Relaxed structures from a DFT study of the gas-phase ligand exchange ScBr3 + SiCl(CH3)3 → ScBr2Cl + SiBr(CH3)3

They can include metastable forms and fragments. Learned potentials proposed many of the starting structures.

The reactants' complex (3 Br, 3 C, 1 Cl, 9 H, 1 Sc and 1 Si atoms, singlet), relaxed in ωB97X-D3(BJ):
18
pbc="F F F"
Sc 0.002 2.469 1.909
Br -2.299 3.054 1.378
Br 0.246 0.57 3.427
Br 1.516 4.326 2.278
C 0.19 -0.613 -2.414
H -0.159 -1.616 -2.709
H 1.213 -0.481 -2.798
H -0.464 0.132 -2.892
Si 0.138 -0.462 -0.568
C -1.575 -0.477 0.119
H -2.029 -1.456 -0.112
H -1.583 -0.351 1.212
H -2.201 0.309 -0.329
C 1.339 -1.559 0.306
H 1.026 -2.61 0.189
H 1.371 -1.326 1.38
H 2.352 -1.453 -0.112
Cl 0.917 1.544 -0.263
